First-principles data

| Crystal | Space group | Method | Hole mass (harmonic mean over directions) [m_e] | Shear modulus (Hill average) [GPa] | Young's modulus (Hill average) [GPa] | Poisson's ratio (Hill average) | Longitudinal speed of sound in a polycrystal [km/s] |
|---|---|---|---|---|---|---|---|
| OsAsSb | Pmn2_1, no. 31 | PBEsol | 0.682 | 107.3 | 263.8 | 0.230 | 5.211 |